First-principles data

a-SiO$_{2}$ with an OH site density of 4.1 sites/nm², reaction Mo(cht)(CO)3 → Mo(cht)(CO)2* + CO (Mo(cht)(CO)3 = tricarbonyl(cycloheptatriene)molybdenum) at a full inhibitor layer of bis(dimethylamino)dimethylsilane (bound by SiMe2(NMe2)2 + H* → SiC4H12N* + C2H7N; 2.1 per nm²), 1.45 nm² slab cell, gas phase at 10 Pa; transition-state theory on ωB97M-V//r²SCAN+rVV10 (remark: not checked against measurements; an unconfirmed saddle; one patch of a glass that a learned potential made; other bonds change too; the slab has a lower form; with estimated vibrations); lg(r$_{net}$ / s⁻¹) per site, competing pathways excluded, T = 150 °C -16.8; lg(r$_{net}$ / s⁻¹) per site, competing pathways excluded, T = 250 °C -13.9; lg(r$_{net}$ / s⁻¹) per site, competing pathways excluded, T = 350 °C -11.8
β-Si3N4(0001) with 6.0 OH and 6.0 NH per nm², reaction O-H* + Mo(NtBu)2(NMe2)2 → O-Mo(NtBu)(NHtBu)(NMe2)2* (Mo(NtBu)2(NMe2)2 = bis(tert-butylimido)bis(dimethylamido)molybdenum), 1.50 nm² cell, gas at 10 Pa; transition-state theory on HSE06-D3(BJ)//r²SCAN+rVV10 (remark: r2SCAN+rVV10 missed its lab check on sticking probabilities; a lower path may exist; the product can fall back, so it assumes a further step that takes 1 s; the slab has a lower form; with estimated vibrations); lg(r$_{net}$ / s⁻¹) per site, competing pathways excluded, T = 150 °C -4.3; lg(r$_{net}$ / s⁻¹) per site, competing pathways excluded, T = 250 °C -6.9; lg(r$_{net}$ / s⁻¹) per site, competing pathways excluded, T = 350 °C -8.6; lg(r$_{net}$ / s⁻¹) per site, competing pathways excluded, T = 450 °C -9.9